{"compound": "chromium zinc oxide (CrZnO2)", "space_group": "No. 166", "method": "mBEEF", "magnetization M [μ_B/atom]": 0.67}
{"compound": "MnRh4CuGa2", "space_group": "P4/mmm", "method": "rMS-RPBEl", "magnetization M [μ_B/atom]": 0.50}
{"compound": "lithium cobalt carbide (Li3CoC4)", "space_group": "No. 71", "method": "optB86b-vdW", "magnetization M [μ_B/atom]": 0.03}
{"compound": "Co-Ru-Ag-Cu compound Co3RuAg6Cu6", "space_group": "No. 6", "method": "HISS", "magnetization M [μ_B/atom]": 0.50}
{"compound": "V-Au-Ag compound VAu2Ag6", "space_group": "No. 12", "method": "optPBE-vdW", "remark": "not the ground state", "magnetization M [μ_B/atom]": 0.30}
{"compound": "D019 Fe3Ga", "space_group": "P63/mmc", "system": "-1.5% biaxial strain in the (0001) plane", "method": "GAM", "magnetization M [μ_B/atom]": 1.90}
{"compound": "C10H24Cu2N4O8", "space_group": "No. 2", "system": "at 8 GPa", "method": "LDA", "remark": "not the ground state", "magnetization M [μ_B/atom]": 0.00}
{"compound": "Co5GaC2", "space_group": "Immm", "system": "+1% biaxial strain in the (001) plane", "method": "HSE06", "magnetization M [μ_B/atom]": 0.24}
{"compound": "chromium palladium telluride (CrPd5Te)", "space_group": "No. 123", "system": "at 16 GPa", "method": "MVS", "magnetization M [μ_B/atom]": 0.00}
{"compound": "Fe-Co-Ni compound FeCo3Ni2", "space_group": "No. 65", "method": "LDA", "magnetization M [μ_B/atom]": 1.42}
{"compound": "MnCo2Pt9", "space_group": "P4/mmm", "method": "r2SCAN", "magnetization M [μ_B/atom]": 0.89}
{"compound": "Fe-Pt compound Fe2Pt", "space_group": "No. 164", "system": "at 20 GPa", "method": "r2SCAN", "magnetization M [μ_B/atom]": 2.21}
{"compound": "Hf2VTe6", "space_group": "C2/m", "method": "BEEF-vdW", "magnetization M [μ_B/atom]": 0.19}
{"compound": "potassium silver ruthenium chloride (KAgRuCl6)", "space_group": "No. 149", "method": "PBEsol+SOC", "magnetization M [μ_B/atom]": 0.22}
{"compound": "KReBr6", "space_group": "R-3", "system": "-1% biaxial strain in the (0001) plane", "method": "LDA", "magnetization M [μ_B/atom]": 0.25}
{"compound": "iron scandium oxide (Fe2ScO)", "space_group": "No. 141", "system": "on the lattice of Fe2InO", "method": "PBEsol", "magnetization M [μ_B/atom]": 0.00}